Bi_W substitutional defect in amorphous W2C (averaged over sites) was studied in DFT (r2SCAN) (remark: not checked against measurements; a learned potential made the glass), where its E_sub with μ_Bi and μ_W set to the bulk elements equals 3.47 eV.
Within HSE06-D3(BJ)//r²SCAN+rVV10, the reaction Co* + 2 Cl* + 2 HBr(g) → CoBr2(g) + 2 HCl(g) at the added Co atom (originally bonded to 4 Cl) on (10-14) CoCl2 with one additional CoCl2 unit (cell area 1.49 nm²) (remark: r2SCAN+rVV10 missed its lab check on which materials etch) is found to have an overall reaction energy, normalized per atom removed of 1.13 eV.